Relaxed structures from a DFT study of the reaction O-Co(C5H5)* + HCOOH → O-Co(O2CH)* + CpH (co-reactant's ligand exchange; following O-H* + CoCp2 → O-Co(C5H5)* + CpH; the grafted Co is bonded to one O and one OH of the surface) on α-cristobalite SiO2(101) with 4.9 single silanols per nm²

They can include metastable forms and reference structures, such as a clean host or a free molecule. Learned potentials proposed many of the starting structures, and made any amorphous part.

A slab (C6CoH22O66Si32, net moment 1 μB), relaxed in r2SCAN+rVV10 with the first 40 atoms held:
127
Lattice="12.8567 0 0 -2.0524 12.6918 0 0 0 25" pbc="T T F"
H 7.08 2.814 6
H 3.353 5.987 6
H -0.375 9.16 6
H 8.755 12.333 6
H 1.73 0.184 6.474
H 10.859 3.357 6.474
H 7.132 6.53 6.474
H 3.405 9.703 6.474
O 5.86 1.102 7.332
O 2.133 4.275 7.332
O 11.262 7.448 7.332
O 7.535 10.621 7.332
Si 6.589 2.542 7.355
Si 2.862 5.715 7.355
Si -0.866 8.888 7.355
Si 8.264 12.061 7.355
Si 2.254 0.294 7.843
O 9.266 0.518 7.774
Si 11.383 3.467 7.843
O 5.539 3.691 7.774
Si 7.656 6.64 7.843
O 1.812 6.864 7.774
Si 3.929 9.813 7.843
O 10.942 10.037 7.774
O 0 2.816 7.898
O 9.129 5.989 7.898
O 5.402 9.162 7.898
O 1.675 12.335 7.898
Si 5.232 0.017 8.345
O 2.383 1.84 8.29
Si 1.505 3.19 8.345
O 11.512 5.013 8.29
Si 10.634 6.363 8.345
O 7.785 8.186 8.29
Si 6.907 9.536 8.345
O 4.058 11.358 8.29
O 7.806 2.577 8.414
O 4.078 5.75 8.414
O 0.351 8.923 8.414
O 9.48 12.096 8.414
Si 9.105 1.72 8.853
O 10.408 2.675 8.864
Si 5.377 4.892 8.858
O 6.681 5.846 8.864
Si 1.65 8.07 8.857
O 2.959 9.016 8.863
Si 10.777 11.237 8.853
O -0.776 12.191 8.864
O 5.286 0.642 9.824
O 1.529 3.821 9.829
O 10.657 6.997 9.826
O 6.924 10.172 9.827
O 10.547 10.667 10.347
O 8.914 1.152 10.355
O 5.179 4.34 10.367
O 1.447 7.544 10.372
O 0.064 2.149 11.237
O 9.191 5.326 11.23
O 5.498 8.476 11.242
O 1.749 11.66 11.216
Si 4.589 0.377 11.25
Si 0.861 3.56 11.27
Si 9.979 6.742 11.261
Si 6.263 9.905 11.268
O 3.575 1.605 11.525
O -0.148 4.774 11.609
O 8.96 7.947 11.598
O 5.222 11.091 11.617
Si 9.38 1.357 11.892
Si 5.627 4.519 11.916
Si 1.897 7.759 11.914
Si 11.051 10.853 11.876
O 10.851 0.753 12.145
O -0.337 10.231 12.06
O 7.112 3.939 12.156
O 3.37 7.142 12.151
O 9.48 2.92 12.288
O 5.71 6.077 12.341
O -1.693 12.416 12.272
O 5.749 0.408 12.384
Si 12.402 1.111 12.378
O 2.017 3.552 12.403
Si 8.662 4.306 12.381
O 11.134 6.752 12.395
Si 4.92 7.482 12.391
O 2.002 9.302 12.371
O 7.423 9.937 12.393
Si 1.176 10.712 12.424
Si 3.339 2.668 12.721
Si -0.392 5.9 12.747
Si 8.74 9.067 12.749
Si 5.019 12.244 12.733
O 8.33 0.556 12.827
O 4.591 3.69 12.845
O 0.859 6.919 12.837
O 10.013 10.06 12.839
O -0.222 1.801 13.839
O 8.896 5.017 13.833
O 5.114 8.22 13.84
O 1.331 11.542 13.781
H 3.153 0.86 14.01
O 3.049 1.83 14.087
H 0.675 1.723 14.191
H 9.8 4.972 14.173
O -0.732 5.179 14.169
H 6.02 8.237 14.18
O 8.401 8.334 14.165
H 4.674 10.567 14.181
O 4.8 11.525 14.195
H -0.376 4.295 14.312
H 8.692 7.42 14.265
H -0.027 8.654 14.467
H 2.627 8.42 14.925
H 3.832 12.461 15.275
C 0.492 8.993 15.351
Co 1.328 10.846 15.523
C 1.905 8.865 15.593
O 5.718 0.617 15.772
C 4.527 0.746 16.271
O 1.562 12.618 16.259
C -0.103 9.637 16.471
H -1.146 9.887 16.585
H 4.385 1.712 16.759
C 2.188 9.473 16.833
H 3.157 9.565 17.298
C 0.947 9.979 17.354
H 0.843 10.565 18.255

A slab (C6CoH22O66Si32, net moment 1 μB), relaxed in r2SCAN+rVV10 with the first 40 atoms held:
127
Lattice="12.8567 0 0 -2.0524 12.6918 0 0 0 25" pbc="T T F"
H 7.08 2.814 6
H 3.353 5.987 6
H -0.375 9.16 6
H 8.755 12.333 6
H 1.73 0.184 6.474
H 10.859 3.357 6.474
H 7.132 6.53 6.474
H 3.405 9.703 6.474
O 5.86 1.102 7.332
O 2.133 4.275 7.332
O 11.262 7.448 7.332
O 7.535 10.621 7.332
Si 6.589 2.542 7.355
Si 2.862 5.715 7.355
Si -0.866 8.888 7.355
Si 8.264 12.061 7.355
Si 2.254 0.294 7.843
O 9.266 0.518 7.774
Si 11.383 3.467 7.843
O 5.539 3.691 7.774
Si 7.656 6.64 7.843
O 1.812 6.864 7.774
Si 3.929 9.813 7.843
O 10.942 10.037 7.774
O 0 2.816 7.898
O 9.129 5.989 7.898
O 5.402 9.162 7.898
O 1.675 12.335 7.898
Si 5.232 0.017 8.345
O 2.383 1.84 8.29
Si 1.505 3.19 8.345
O 11.512 5.013 8.29
Si 10.634 6.363 8.345
O 7.785 8.186 8.29
Si 6.907 9.536 8.345
O 4.058 11.358 8.29
O 7.806 2.577 8.414
O 4.078 5.75 8.414
O 0.351 8.923 8.414
O 9.48 12.096 8.414
Si 9.104 1.72 8.849
Si 5.379 4.893 8.849
O 10.409 2.672 8.865
O 6.68 5.849 8.864
Si 1.65 8.068 8.857
O 2.957 9.016 8.863
Si 10.776 11.238 8.854
O -0.776 12.191 8.865
O 5.276 0.641 9.828
O 1.541 3.8 9.841
O 10.671 7.007 9.821
O 6.912 10.175 9.828
O 8.891 1.154 10.346
O 5.198 4.311 10.345
O 1.454 7.513 10.363
O 10.543 10.677 10.35
O 9.23 5.316 11.211
O 1.772 11.633 11.212
Si 4.606 0.352 11.265
O 0.091 2.119 11.253
Si 0.888 3.528 11.287
Si 10.005 6.737 11.258
O 5.487 8.512 11.27
Si 6.27 9.931 11.285
O 3.579 1.568 11.579
O -0.122 4.738 11.636
O 8.976 7.927 11.608
O 5.256 11.131 11.654
Si 9.397 1.353 11.869
Si 5.687 4.524 11.872
Si 1.929 7.715 11.9
Si 11.068 10.829 11.875
O -0.32 10.198 12.019
O 10.859 0.702 12.057
O 7.16 3.918 12.12
O 3.4 7.087 12.123
O 9.546 2.914 12.261
O 5.783 6.086 12.256
O 2.031 9.26 12.344
O -1.677 12.387 12.312
O 5.758 0.401 12.4
Si 12.394 1.071 12.362
O 2.042 3.509 12.428
Si 8.708 4.29 12.358
O 11.167 6.739 12.385
Si 4.945 7.461 12.382
O 7.453 9.936 12.387
Si 1.195 10.66 12.4
Si 3.406 2.69 12.724
O 8.353 0.602 12.842
O 4.639 3.728 12.816
Si -0.369 5.882 12.753
O 0.893 6.889 12.84
Si 8.755 9.054 12.753
O 10.04 10.031 12.844
Si 5.05 12.275 12.787
O 12.544 1.776 13.831
O 8.926 4.997 13.814
O 1.338 11.452 13.773
O 5.112 8.1 13.868
H 3.283 0.967 14.158
O 3.298 1.944 14.181
H 9.829 4.961 14.159
O -0.72 5.181 14.183
H 6.013 8.254 14.179
O 8.411 8.327 14.17
H -0.36 4.3 14.334
H 8.678 7.405 14.263
O 4.918 11.636 14.275
H 0.421 1.477 14.374
H 4.28 10.917 14.375
H 0.271 8.542 14.701
H 2.954 8.358 14.993
H 4.681 2.081 15.268
C 0.846 8.95 15.52
Co 1.658 10.822 15.502
C 2.27 8.847 15.67
O 5.48 1.809 15.797
O 2.249 12.628 15.85
C 5.337 0.546 16.087
H 6.213 0.101 16.563
C 0.322 9.67 16.635
C 2.627 9.554 16.836
H -0.715 9.918 16.801
H 3.628 9.692 17.217
C 1.42 10.081 17.419
H 1.371 10.708 18.297

A slab (C6CoH22O66Si32, net moment 1 μB), relaxed in r2SCAN+rVV10 with the first 40 atoms held:
127
Lattice="12.8567 0 0 -2.0524 12.6918 0 0 0 25" pbc="T T F"
H 7.08 2.814 6
H 3.353 5.987 6
H -0.375 9.16 6
H 8.755 12.333 6
H 1.73 0.184 6.474
H 10.859 3.357 6.474
H 7.132 6.53 6.474
H 3.405 9.703 6.474
O 5.86 1.102 7.332
O 2.133 4.275 7.332
O 11.262 7.448 7.332
O 7.535 10.621 7.332
Si 6.589 2.542 7.355
Si 2.862 5.715 7.355
Si -0.866 8.888 7.355
Si 8.264 12.061 7.355
Si 2.254 0.294 7.843
O 9.266 0.518 7.774
Si 11.383 3.467 7.843
O 5.539 3.691 7.774
Si 7.656 6.64 7.843
O 1.812 6.864 7.774
Si 3.929 9.813 7.843
O 10.942 10.037 7.774
O 0 2.816 7.898
O 9.129 5.989 7.898
O 5.402 9.162 7.898
O 1.675 12.335 7.898
Si 5.232 0.017 8.345
O 2.383 1.84 8.29
Si 1.505 3.19 8.345
O 11.512 5.013 8.29
Si 10.634 6.363 8.345
O 7.785 8.186 8.29
Si 6.907 9.536 8.345
O 4.058 11.358 8.29
O 7.806 2.577 8.414
O 4.078 5.75 8.414
O 0.351 8.923 8.414
O 9.48 12.096 8.414
Si 9.105 1.721 8.846
O 10.408 2.674 8.865
Si 5.376 4.888 8.854
O 6.678 5.847 8.864
Si 1.653 8.068 8.856
O 2.957 9.019 8.861
Si 10.784 11.235 8.85
O -0.783 12.204 8.862
O 5.27 0.714 9.786
O 1.5 3.808 9.842
O 10.65 7.002 9.826
O 6.883 10.182 9.829
O 8.923 1.14 10.346
O 5.181 4.292 10.343
O 10.629 10.62 10.337
O 1.48 7.514 10.364
O 1.708 11.742 11.12
Si 4.537 0.462 11.194
Si 0.848 3.659 11.306
O 9.144 5.407 11.268
Si 9.963 6.804 11.267
O 5.489 8.556 11.342
Si 6.243 9.985 11.299
O -0.028 2.294 11.366
O 3.518 1.68 11.486
O -0.097 4.928 11.619
O 8.979 8.047 11.582
O 5.221 11.19 11.651
Si 9.37 1.396 11.876
Si 5.637 4.508 11.884
Si 1.951 7.805 11.892
Si -1.736 10.892 11.859
O 7.117 3.915 12.141
O -1.672 12.488 12.115
O 10.82 0.751 12.191
O 9.515 2.965 12.215
O 5.744 6.079 12.222
O 3.393 7.144 12.187
O 2.096 9.369 12.215
O -0.27 10.334 12.182
O 5.708 0.527 12.309
Si 12.377 1.122 12.376
O 2.002 3.617 12.441
Si 8.654 4.326 12.379
O 11.112 6.818 12.407
Si 4.952 7.471 12.43
O 7.45 10.056 12.382
Si 1.294 10.776 12.386
Si 3.322 2.711 12.721
Si 8.761 9.172 12.727
Si 4.951 12.373 12.726
O 8.301 0.647 12.835
O 4.591 3.714 12.833
Si -0.371 6.046 12.762
O 10.041 10.161 12.831
O 0.865 7.078 12.856
O 1.677 11.562 13.711
O 12.587 1.57 13.945
O 8.879 4.963 13.86
O 5.192 8.032 13.931
H 3.324 0.937 14.086
O 3.006 1.859 14.072
H 0.654 1.63 14.232
H 9.769 4.889 14.225
O -0.692 5.358 14.203
H 6.109 8.156 14.206
O 8.405 8.47 14.154
O 4.624 11.764 14.212
H 8.187 11.959 14.277
H 8.842 7.642 14.374
H 0.009 4.876 14.648
H 5.394 11.741 14.839
H 11.332 0.935 15.079
Co 2.911 11.026 15.057
C 7.792 12.431 15.189
H 2.808 8.197 15.394
O 10.567 0.733 15.665
O 6.766 12.074 15.727
C 2.787 9.124 15.943
H 0.626 9.706 15.924
C 1.639 9.924 16.228
H 4.941 9.531 16.297
C 3.911 9.829 16.422
C 2.06 11.092 16.948
C 3.465 11.04 17.061
H 1.418 11.888 17.293
H 4.103 11.785 17.511

A slab (C6CoH22O66Si32, net moment 1 μB), relaxed in r2SCAN+rVV10 with the first 40 atoms held:
127
Lattice="12.8567 0 0 -2.0524 12.6918 0 0 0 25" pbc="T T F"
H 7.08 2.814 6
H 3.353 5.987 6
H -0.375 9.16 6
H 8.755 12.333 6
H 1.73 0.184 6.474
H 10.859 3.357 6.474
H 7.132 6.53 6.474
H 3.405 9.703 6.474
O 5.86 1.102 7.332
O 2.133 4.275 7.332
O 11.262 7.448 7.332
O 7.535 10.621 7.332
Si 6.589 2.542 7.355
Si 2.862 5.715 7.355
Si -0.866 8.888 7.355
Si 8.264 12.061 7.355
Si 2.254 0.294 7.843
O 9.266 0.518 7.774
Si 11.383 3.467 7.843
O 5.539 3.691 7.774
Si 7.656 6.64 7.843
O 1.812 6.864 7.774
Si 3.929 9.813 7.843
O 10.942 10.037 7.774
O 0 2.816 7.898
O 9.129 5.989 7.898
O 5.402 9.162 7.898
O 1.675 12.335 7.898
Si 5.232 0.017 8.345
O 2.383 1.84 8.29
Si 1.505 3.19 8.345
O 11.512 5.013 8.29
Si 10.634 6.363 8.345
O 7.785 8.186 8.29
Si 6.907 9.536 8.345
O 4.058 11.358 8.29
O 7.806 2.577 8.414
O 4.078 5.75 8.414
O 0.351 8.923 8.414
O 9.48 12.096 8.414
Si 10.783 11.239 8.85
Si 9.104 1.72 8.859
O 10.407 2.673 8.865
Si 5.375 4.89 8.856
O 6.68 5.846 8.865
Si 1.648 8.067 8.857
O 2.958 9.012 8.863
O -0.777 12.199 8.863
O 5.28 0.704 9.791
O 1.527 3.817 9.832
O 10.676 6.996 9.824
O 6.893 10.147 9.848
O 10.598 10.661 10.347
O 8.919 1.165 10.372
O 5.173 4.321 10.355
O 1.425 7.522 10.361
O 1.789 11.649 11.091
Si 4.566 0.398 11.198
O 0.021 2.188 11.247
O 9.194 5.315 11.206
Si 9.991 6.725 11.248
Si 0.857 3.578 11.275
Si 6.27 9.907 11.317
O 5.491 8.492 11.354
O 3.515 1.583 11.512
O -0.126 4.813 11.613
O 8.965 7.934 11.568
O 5.264 11.111 11.709
Si 9.374 1.367 11.916
Si 5.616 4.498 11.904
Si 1.908 7.741 11.895
Si -1.742 10.884 11.869
O 7.108 3.924 12.136
O 3.357 7.062 12.095
O -0.267 10.308 12.107
O 10.841 0.759 12.187
O -1.686 12.452 12.247
O 5.741 0.476 12.309
O 9.478 2.93 12.318
O 5.703 6.052 12.33
O 2.063 9.293 12.294
Si 12.396 1.134 12.387
O 2.003 3.542 12.418
Si 8.648 4.313 12.367
O 11.123 6.749 12.399
Si 4.884 7.442 12.44
O 7.471 9.911 12.413
Si 1.29 10.726 12.359
Si 3.321 2.644 12.723
Si 8.816 9.068 12.704
O 4.588 3.649 12.823
Si -0.384 5.929 12.759
O 10.066 10.075 12.815
Si 4.966 12.312 12.754
O 8.321 0.574 12.865
O 0.848 6.968 12.854
O 1.611 11.574 13.664
O 8.865 5.074 13.803
O -0.203 1.796 13.857
O 4.971 8.049 13.935
H 3.268 0.87 14.066
O 3.021 1.815 14.09
H 8.622 7.327 14.13
H 0.715 1.749 14.161
H 9.766 5.03 14.152
O -0.722 5.202 14.179
O 8.659 8.295 14.154
H 5.682 8.637 14.216
O 4.543 11.703 14.224
H -0.347 4.328 14.328
H 5.238 11.19 14.706
Co 2.756 11.138 15.094
O 6.416 10.201 15.299
H 8.487 9.128 15.53
H 1.642 8.608 15.61
C 2.044 9.477 16.108
C 7.286 10.468 16.115
H 4.204 9.002 16.268
O 8.403 9.818 16.257
H 0.264 10.831 16.264
C 3.393 9.688 16.452
C 1.311 10.66 16.463
H 7.198 11.303 16.82
C 3.496 11.005 17.024
C 2.208 11.586 17.071
H 4.409 11.48 17.351
H 1.962 12.571 17.435

A slab (C5CoH20O64Si32, net moment 3 μB), relaxed in r2SCAN+rVV10 with the first 40 atoms held:
122
Lattice="12.8567 0 0 -2.0524 12.6918 0 0 0 25" pbc="T T F"
H 7.08 2.814 6
H 3.353 5.987 6
H -0.375 9.16 6
H 8.755 12.333 6
H 1.73 0.184 6.474
H 10.859 3.357 6.474
H 7.132 6.53 6.474
H 3.405 9.703 6.474
O 5.86 1.102 7.332
O 2.133 4.275 7.332
O 11.262 7.448 7.332
O 7.535 10.621 7.332
Si 6.589 2.542 7.355
Si 2.862 5.715 7.355
Si -0.866 8.888 7.355
Si 8.264 12.061 7.355
Si 2.254 0.294 7.843
O 9.266 0.518 7.774
Si 11.383 3.467 7.843
O 5.539 3.691 7.774
Si 7.656 6.64 7.843
O 1.812 6.864 7.774
Si 3.929 9.813 7.843
O 10.942 10.037 7.774
O 0 2.816 7.898
O 9.129 5.989 7.898
O 5.402 9.162 7.898
O 1.675 12.335 7.898
Si 5.232 0.017 8.345
O 2.383 1.84 8.29
Si 1.505 3.19 8.345
O 11.512 5.013 8.29
Si 10.634 6.363 8.345
O 7.785 8.186 8.29
Si 6.907 9.536 8.345
O 4.058 11.358 8.29
O 7.806 2.577 8.414
O 4.078 5.75 8.414
O 0.351 8.923 8.414
O 9.48 12.096 8.414
Si 10.775 11.238 8.846
Si 9.108 1.72 8.853
O 10.409 2.677 8.863
Si 5.378 4.893 8.854
O 6.681 5.847 8.864
Si 1.649 8.066 8.856
O 2.955 9.017 8.864
O -0.775 12.189 8.867
O 5.265 0.629 9.837
O 1.531 3.825 9.828
O 10.675 7.009 9.819
O 6.92 10.166 9.831
O 10.519 10.657 10.329
O 8.945 1.157 10.359
O 5.188 4.326 10.356
O 1.441 7.51 10.36
O 0.113 2.128 11.243
O 9.21 5.325 11.197
Si 9.993 6.742 11.248
Si 4.613 0.371 11.29
Si 0.876 3.558 11.272
O 5.468 8.511 11.263
Si 6.263 9.924 11.282
O 1.765 11.657 11.272
O 3.603 1.596 11.61
O -0.156 4.75 11.623
O 8.962 7.936 11.582
O 5.263 11.141 11.633
Si 11.053 10.821 11.843
Si 9.417 1.373 11.894
Si 5.666 4.533 11.891
Si 1.915 7.704 11.898
O -0.338 10.173 11.971
O 7.144 3.931 12.126
O 3.386 7.075 12.107
O 10.886 0.757 12.16
O 9.534 2.94 12.274
O 5.768 6.096 12.284
O 2.027 9.253 12.33
O -1.665 12.38 12.258
O 5.766 0.39 12.424
Si 12.446 1.087 12.376
O 2.036 3.574 12.401
Si 8.689 4.311 12.356
O 11.143 6.749 12.386
Si 4.921 7.469 12.384
O 7.433 9.913 12.401
Si 1.166 10.629 12.386
Si 3.368 2.722 12.747
Si -0.392 5.891 12.749
Si 8.752 9.046 12.743
O 8.357 0.612 12.837
O 4.627 3.731 12.838
O 0.873 6.889 12.838
O 10.022 10.047 12.826
Si 5.068 12.265 12.792
O -0.146 1.745 13.848
O 8.908 5.042 13.802
O 1.235 11.326 13.825
O 5.062 8.144 13.858
H 0.782 1.742 14.128
O 3.03 1.995 14.171
H 9.809 4.996 14.152
O -0.75 5.186 14.177
H 8.652 7.353 14.197
H 5.955 8.258 14.203
O 8.489 8.305 14.168
H 3.483 1.157 14.322
H -0.367 4.319 14.346
H 4.518 10.745 14.325
O 4.973 11.59 14.258
H 10.138 11.856 15.053
Co 0.193 11.244 15.296
H 10.801 9.295 15.438
C 10.869 11.493 15.759
C -1.632 10.138 15.961
C -1.176 12.298 16.601
H 0.842 0.683 16.673
C -0.6 10.095 16.934
H -0.113 9.204 17.299
C -0.315 11.435 17.337
H 0.407 11.737 18.08

A slab (CCoH16O66Si32, net moment 3 μB), relaxed in r2SCAN+rVV10 with the first 40 atoms held:
116
Lattice="12.8567 0 0 -2.0524 12.6918 0 0 0 25" pbc="T T F"
H 7.08 2.814 6
H 3.353 5.987 6
H -0.375 9.16 6
H 8.755 12.333 6
H 1.73 0.184 6.474
H 10.859 3.357 6.474
H 7.132 6.53 6.474
H 3.405 9.703 6.474
O 5.86 1.102 7.332
O 2.133 4.275 7.332
O 11.262 7.448 7.332
O 7.535 10.621 7.332
Si 6.589 2.542 7.355
Si 2.862 5.715 7.355
Si -0.866 8.888 7.355
Si 8.264 12.061 7.355
Si 2.254 0.294 7.843
O 9.266 0.518 7.774
Si 11.383 3.467 7.843
O 5.539 3.691 7.774
Si 7.656 6.64 7.843
O 1.812 6.864 7.774
Si 3.929 9.813 7.843
O 10.942 10.037 7.774
O 0 2.816 7.898
O 9.129 5.989 7.898
O 5.402 9.162 7.898
O 1.675 12.335 7.898
Si 5.232 0.017 8.345
O 2.383 1.84 8.29
Si 1.505 3.19 8.345
O 11.512 5.013 8.29
Si 10.634 6.363 8.345
O 7.785 8.186 8.29
Si 6.907 9.536 8.345
O 4.058 11.358 8.29
O 7.806 2.577 8.414
O 4.078 5.75 8.414
O 0.351 8.923 8.414
O 9.48 12.096 8.414
Si 9.103 1.719 8.849
O 10.409 2.67 8.867
Si 5.38 4.895 8.853
O 6.682 5.849 8.863
Si 1.65 8.067 8.858
O 2.956 9.017 8.861
Si 10.778 11.235 8.855
O -0.779 12.196 8.863
O 5.279 0.655 9.824
O 10.657 7.003 9.824
O 6.926 10.187 9.82
O 1.517 3.783 9.851
O 8.881 1.144 10.342
O 10.569 10.656 10.346
O 5.199 4.339 10.359
O 1.454 7.513 10.361
Si 4.538 0.386 11.226
O 9.243 5.304 11.234
O 5.491 8.488 11.212
O 1.703 11.676 11.171
O 0.03 2.175 11.327
Si 0.861 3.567 11.307
Si 9.993 6.741 11.265
Si 6.261 9.91 11.257
O 3.565 1.636 11.541
O -0.114 4.807 11.638
O 8.95 7.926 11.604
O 5.218 11.099 11.608
Si 9.358 1.329 11.875
Si 5.678 4.542 11.894
Si 1.928 7.757 11.896
Si 11.065 10.832 11.881
O 10.813 0.668 12.093
O 7.153 3.94 12.133
O 3.396 7.119 12.123
O -0.323 10.23 12.091
O 9.505 2.883 12.28
O 5.764 6.1 12.306
O 2.052 9.31 12.282
O -1.714 12.402 12.277
O 5.685 0.387 12.398
Si 12.349 1.073 12.38
O 2.015 3.533 12.448
Si 8.704 4.284 12.382
O 11.15 6.777 12.392
Si 4.939 7.487 12.372
O 7.421 9.939 12.381
Si 1.206 10.7 12.412
Si 3.385 2.72 12.731
Si 8.732 9.06 12.744
Si 4.991 12.237 12.726
O 8.294 0.552 12.821
O 4.633 3.729 12.823
Si -0.369 5.949 12.763
O 0.888 6.955 12.847
O 10.01 10.044 12.828
O 8.941 4.977 13.837
O 5.142 8.232 13.811
O 1.422 11.456 13.779
O 12.567 1.756 13.853
O 3.299 1.921 14.16
H 9.847 4.946 14.173
O -0.727 5.251 14.192
H 6.038 8.21 14.173
O 8.364 8.353 14.164
H 4.643 10.576 14.209
O 4.63 11.544 14.171
H 8.732 7.48 14.338
H 2.434 1.562 14.388
H -0.2 4.494 14.461
H 12.215 1.277 14.607
Co 2.659 12.645 14.556
O 5.942 1.314 15.445
O 4.322 0.335 16.546
C 5.279 1.153 16.509
H 5.542 1.731 17.406

A slab (CCoH16O66Si32, net moment 3 μB), relaxed in r2SCAN+rVV10 with the first 40 atoms held:
116
Lattice="12.8567 0 0 -2.0524 12.6918 0 0 0 25" pbc="T T F"
H 7.08 2.814 6
H 3.353 5.987 6
H -0.375 9.16 6
H 8.755 12.333 6
H 1.73 0.184 6.474
H 10.859 3.357 6.474
H 7.132 6.53 6.474
H 3.405 9.703 6.474
O 5.86 1.102 7.332
O 2.133 4.275 7.332
O 11.262 7.448 7.332
O 7.535 10.621 7.332
Si 6.589 2.542 7.355
Si 2.862 5.715 7.355
Si -0.866 8.888 7.355
Si 8.264 12.061 7.355
Si 2.254 0.294 7.843
O 9.266 0.518 7.774
Si 11.383 3.467 7.843
O 5.539 3.691 7.774
Si 7.656 6.64 7.843
O 1.812 6.864 7.774
Si 3.929 9.813 7.843
O 10.942 10.037 7.774
O 0 2.816 7.898
O 9.129 5.989 7.898
O 5.402 9.162 7.898
O 1.675 12.335 7.898
Si 5.232 0.017 8.345
O 2.383 1.84 8.29
Si 1.505 3.19 8.345
O 11.512 5.013 8.29
Si 10.634 6.363 8.345
O 7.785 8.186 8.29
Si 6.907 9.536 8.345
O 4.058 11.358 8.29
O 7.806 2.577 8.414
O 4.078 5.75 8.414
O 0.351 8.923 8.414
O 9.48 12.096 8.414
Si 9.107 1.72 8.852
O 10.407 2.676 8.865
Si 5.379 4.895 8.854
O 6.681 5.849 8.862
Si 1.649 8.063 8.852
O 2.952 9.02 8.862
Si 10.778 11.236 8.854
O -0.777 12.193 8.863
O 5.221 0.639 9.843
O 1.517 3.834 9.821
O 10.652 7.01 9.821
O 6.954 10.186 9.817
O 1.461 7.462 10.338
O 10.567 10.655 10.345
O 8.925 1.147 10.355
O 5.202 4.344 10.363
O 9.2 5.351 11.241
O 5.45 8.53 11.192
Si 6.261 9.928 11.238
Si 4.532 0.425 11.291
O 0.065 2.175 11.25
Si 0.842 3.598 11.262
Si 9.98 6.772 11.262
O 1.671 11.725 11.293
O 5.243 11.147 11.549
O -0.181 4.806 11.586
O 8.955 7.976 11.593
O 3.589 1.677 11.667
Si 9.406 1.367 11.887
Si 5.67 4.577 11.898
Si 1.924 7.711 11.871
Si 11.058 10.854 11.879
O 3.401 7.104 12.133
O -0.347 10.207 12.104
O 10.868 0.758 12.159
O 7.134 3.957 12.163
O 2.045 9.278 12.198
O -1.672 12.424 12.238
O 9.497 2.929 12.268
O 5.796 6.147 12.27
O 5.721 0.398 12.418
Si 12.427 1.117 12.384
O 2 3.638 12.384
Si 8.686 4.32 12.388
O 11.136 6.797 12.392
Si 4.939 7.51 12.354
O 7.39 9.948 12.394
Si 1.185 10.639 12.427
Si -0.396 5.931 12.736
Si 8.723 9.094 12.745
Si 5.03 12.271 12.676
O 8.337 0.57 12.822
Si 3.337 2.824 12.795
O 0.878 6.921 12.823
O 9.982 10.099 12.831
O 4.608 3.824 12.85
O 8.935 5 13.848
O 5.172 8.262 13.791
O -0.186 1.778 13.851
O 1.412 11.213 13.887
O 4.717 11.476 14.112
H 0.715 1.719 14.2
O 2.983 2.209 14.245
H 9.848 4.966 14.169
O -0.752 5.212 14.154
H 6.063 8.167 14.158
O 8.363 8.37 14.158
H 5.007 10.55 14.168
H 8.76 7.511 14.337
H -0.31 4.382 14.36
H 3.695 1.896 14.831
Co 2.828 11.85 14.849
O 4.981 1.041 15.682
C 5.203 0.466 16.796
O 3.202 11.906 16.865
H 5.364 1.077 17.692

A slab (CCoH16O66Si32, net moment 3 μB), relaxed in r2SCAN+rVV10 with the first 40 atoms held:
116
Lattice="12.8567 0 0 -2.0524 12.6918 0 0 0 25" pbc="T T F"
H 7.08 2.814 6
H 3.353 5.987 6
H -0.375 9.16 6
H 8.755 12.333 6
H 1.73 0.184 6.474
H 10.859 3.357 6.474
H 7.132 6.53 6.474
H 3.405 9.703 6.474
O 5.86 1.102 7.332
O 2.133 4.275 7.332
O 11.262 7.448 7.332
O 7.535 10.621 7.332
Si 6.589 2.542 7.355
Si 2.862 5.715 7.355
Si -0.866 8.888 7.355
Si 8.264 12.061 7.355
Si 2.254 0.294 7.843
O 9.266 0.518 7.774
Si 11.383 3.467 7.843
O 5.539 3.691 7.774
Si 7.656 6.64 7.843
O 1.812 6.864 7.774
Si 3.929 9.813 7.843
O 10.942 10.037 7.774
O 0 2.816 7.898
O 9.129 5.989 7.898
O 5.402 9.162 7.898
O 1.675 12.335 7.898
Si 5.232 0.017 8.345
O 2.383 1.84 8.29
Si 1.505 3.19 8.345
O 11.512 5.013 8.29
Si 10.634 6.363 8.345
O 7.785 8.186 8.29
Si 6.907 9.536 8.345
O 4.058 11.358 8.29
O 7.806 2.577 8.414
O 4.078 5.75 8.414
O 0.351 8.923 8.414
O 9.48 12.096 8.414
Si 9.106 1.72 8.849
O 10.407 2.676 8.865
Si 5.377 4.89 8.855
O 6.678 5.848 8.864
Si 1.652 8.066 8.859
O 2.955 9.02 8.861
Si 10.779 11.238 8.852
O -0.777 12.194 8.863
O 5.269 0.666 9.816
O 1.521 3.828 9.828
O 10.646 7.007 9.823
O 6.909 10.172 9.829
O 5.188 4.302 10.349
O 10.567 10.664 10.346
O 8.923 1.145 10.351
O 1.473 7.516 10.368
Si 4.544 0.419 11.23
O 9.153 5.376 11.239
O 1.69 11.712 11.182
O 0.041 2.2 11.257
Si 0.848 3.607 11.274
Si 9.96 6.781 11.26
O 5.456 8.531 11.283
Si 6.243 9.942 11.276
O 3.548 1.649 11.534
O -0.148 4.834 11.603
O 8.955 8.004 11.586
O 5.23 11.163 11.606
Si 9.399 1.386 11.879
Si 5.64 4.516 11.891
Si 1.921 7.753 11.914
Si 11.056 10.88 11.877
O -0.337 10.259 12.105
O 10.855 0.765 12.165
O 9.506 2.953 12.236
O 7.117 3.921 12.157
O 5.745 6.085 12.245
O 3.383 7.128 12.188
O -1.678 12.451 12.235
O 2.049 9.325 12.266
O 5.704 0.435 12.37
Si 12.409 1.138 12.386
O 2.003 3.602 12.409
Si 8.661 4.323 12.377
O 11.112 6.79 12.394
Si 4.938 7.472 12.409
O 7.406 9.988 12.4
Si 1.195 10.709 12.379
Si 3.323 2.72 12.73
Si -0.404 5.956 12.747
Si 8.73 9.118 12.742
Si 5.003 12.327 12.698
O 8.327 0.612 12.827
O 4.59 3.723 12.835
O 0.845 6.974 12.837
O 9.998 10.115 12.836
O 8.903 4.99 13.843
O 1.496 11.42 13.783
O -0.208 1.79 13.859
O 5.2 8.106 13.883
H 3.271 0.977 14.135
O 3.01 1.911 14.108
H 0.701 1.747 14.187
H 9.815 4.961 14.165
O -0.761 5.233 14.163
H 6.125 8.166 14.162
O 8.37 8.394 14.156
O 4.678 11.642 14.174
H 8.776 7.542 14.344
H -0.314 4.408 14.374
H 5.389 11.273 14.71
Co 2.893 10.663 14.766
O 2.51 8.729 15.317
C 3.452 8.842 16.142
O 4.052 9.955 16.265
H 3.759 7.987 16.755
